DFT results

Ti2SiGe3 (P2/c) by DFT-PBE (remark: doubtful: it includes the strain energy of another functional's geometry) -> E_f -0.43 eV/atom
Sn3Ge3Se3Te2S (Amm2) by PET-OMAD-S (machine-learned potential) -> E_f -0.26 eV/atom
TaNbC2 (P4/mmm) by r2SCAN+D3(BJ) -> E_f -0.73 eV/atom
LaAlRu (Imma) by DFT-PBE -> E_f -0.44 eV/atom
YScAl4N6 (Pm) by PET-MAD-S 1.6+D3(BJ) (machine-learned potential) -> E_f -1.53 eV/atom
HfZrTi4N6 (Pm) by DFT-PBE (remark: doubtful: it includes the strain energy of another functional's geometry) -> E_f -1.66 eV/atom
Ta2NbN3 (P-6) by DFT-PBE -> E_f -1.16 eV/atom
wurtzite SiC by rev-vdW-DF2 (remark: doubtful: it includes the strain energy of another functional's geometry) -> E_f -0.29 eV/atom [experimental value: SiC (cubic, beta, F-43m): formation enthalpy = -65.3 kJ/mol, or -0.338 eV/atom (298.15 K)]
Y3ScB8 (P6/mmm) by rSCAN (remark: doubtful: it includes the strain energy of another functional's geometry) -> E_f -0.70 eV/atom
AlIn3P2AsSb (Cm) by DFT-PBE (remark: doubtful: it includes the strain energy of another functional's geometry) -> E_f -0.23 eV/atom
PdPtTe2 (Pm) by PET-OMat-S (machine-learned potential) -> E_f -0.29 eV/atom
TiPt2S2Se4 (Cm), free-standing 2D crystal, 1L nanosheet by PET-MAD-S 1.6+D3(BJ) (machine-learned potential) -> E_f -0.65 eV/atom
BiSbSeTe2 (P2_1/m) by r2SCAN+rVV10 (remark: doubtful: it includes the strain energy of another functional's geometry) -> E_f -0.27 eV/atom
PtPdCo2Si4 (Pm) by DFT (LDA) (remark: doubtful: it includes the strain energy of another functional's geometry) -> E_f -0.67 eV/atom
Ge2BiSb3Se8 (Cm) by DFT-PBEsol -> E_f -0.20 eV/atom
Ag2Bi2SeS3 (R-3m) by r2SCAN+D4 -> E_f -0.36 eV/atom
In4Al4As3PBi4 (Imm2) by DFT-PBEsol -> E_f -0.06 eV/atom
Cs2SnBr2I4 (Imm2) by SevenNet-0+D3(BJ) (machine-learned potential) -> E_f -1.37 eV/atom
SiH (P-3m1) by r2SCAN+D3(BJ) -> E_f 0.04 eV/atom
Hf2Ti3CN4 (R-3m) by SCAN (remark: doubtful: it includes the strain energy of another functional's geometry) -> E_f -1.79 eV/atom
ordered SiSe0.5S1.5 (Cm) by PBE+D3(BJ) -> E_f -0.64 eV/atom
1T-TiSe2, free-standing 2D crystal, 1L nanosheet by r2SCAN+D3(BJ) -> E_f -1.21 eV/atom
Cs3KPt2C4 (P3m1) by DFT-r2SCAN (remark: doubtful: it includes the strain energy of another functional's geometry) -> E_f -0.20 eV/atom
BaPbS2 (R-3m) by DFT-PBEsol -> E_f -1.32 eV/atom
W3Ge2Si4 (C2/m) by PET-OMat-S (machine-learned potential) -> E_f -0.18 eV/atom
NbWS3Se (Cm) by PBE+D3(BJ) -> E_f -0.97 eV/atom
ZnGeN2 (R3m) by MACE-MPA-0+D3(BJ) (machine-learned potential) -> E_f -0.16 eV/atom
PbGe2Si3C3Sn3 (Cm) by DFT-PBE -> E_f 0.58 eV/atom
PbSb2O6-type CaSb2O6 (P-31m) by DFT-PBEsol -> E_f -2.01 eV/atom
TaNb3O10 (Cm) by SevenNet-l3i5 (machine-learned potential) -> E_f -2.59 eV/atom
LaPt2Zn (P6_3/mmc) by DFT-PBEsol -> E_f -0.91 eV/atom
Ni2CuAg3 (Amm2) by DFT-PBEsol -> E_f 0.18 eV/atom